Calculated properties

hexagonal Sc$_{2}$Si (space group P6$_{3}$/mmc, no. 194); HSE06 (remark: without LO-TO splitting); highest Γ-point phonon frequency: 333 cm^-1